crystal  symmetry  system  functional  remark  E_surf [J/m^2]
(11-20)-oriented CdGePAs surface  R3m, rhombohedral  4.1 Å thick layer  PBE  doubtful: it includes the strain energy of another functional's geometry  0.31